Computed values

calcium metastannate (CaSnO3) (space group R-3, No. 148) | LDA (remark: without LO-TO splitting) | top zone-centre optical mode 612 cm⁻¹
BeHg3Te4 (space group P-4m2, No. 115) | N12 (remark: without LO-TO splitting) | top zone-centre optical mode 415 cm⁻¹
AuAg2 (space group C2/m, No. 12), (001) plane strained biaxially by -2.25% | CHGNet 0.3.0 (machine-learned potential) (remark: without LO-TO splitting) | top zone-centre optical mode 137 cm⁻¹
Pb4CGe3 (space group P-4m2, No. 115), (001) plane strained biaxially by -1.5% | MACE-MPA-0 (machine-learned potential) (remark: without LO-TO splitting) | top zone-centre optical mode 345 cm⁻¹
FeB (space group Cmcm), +2.25% shear strain between [100] and [001] | HSE06 (remark: doubtful: the cell isn't fully relaxed; without LO-TO splitting) | top zone-centre optical mode 856 cm⁻¹
Ir2CuPt (space group Fm-3m, No. 225) | LDA (remark: without LO-TO splitting) | top zone-centre optical mode 200 cm⁻¹
Sc3NiIn2 (space group P4/mmm) | GGA-PBEsol (remark: without LO-TO splitting) | top zone-centre optical mode 260 cm⁻¹
SnGe8Pb3 (space group Pmm2, No. 25), at 1.5 GPa | SevenNet-0 (machine-learned potential) (remark: doubtful: it relaxed to a cell whose proportions differ from the given one's by over 8%; without LO-TO splitting) | top zone-centre optical mode 218 cm⁻¹